First-principles data

- trigonal CrMoCN (space group P3m1): PBEsol lowest optical phonon at the zone centre (negative if imaginary) 234.3 cm⁻¹
- Tl5Cl3Br2 (space group C2/m): PET-OMat-S (machine-learned potential) lowest optical phonon at the zone centre (negative if imaginary) 13.16 cm⁻¹
- orthorhombic InGaSe₃ (space group Cmc2₁): rVV10 lowest optical phonon at the zone centre (negative if imaginary) 29.28 cm⁻¹
- hexagonal Li₂Ba₂PSb (space group P6̄m2): PBEsol lowest optical phonon at the zone centre (negative if imaginary) 62.99 cm⁻¹
- BeCdSe2 (space group Pmc21): SevenNet-l3i5 (machine-learned potential) lowest optical phonon at the zone centre (negative if imaginary) 39.79 cm⁻¹
- monoclinic CdZn₃Se₂Te₂ (space group Cm): PBEsol lowest optical phonon at the zone centre (negative if imaginary) 36.68 cm⁻¹
- Hf3TiS4Se4 (space group Pm): SevenNet-0+D3(BJ) (machine-learned potential) lowest optical phonon at the zone centre (negative if imaginary) 36.72 cm⁻¹
- WNi2 (space group P6/mmm): MACE-MPA-0 (machine-learned potential) lowest optical phonon at the zone centre (negative if imaginary) 104.4 cm⁻¹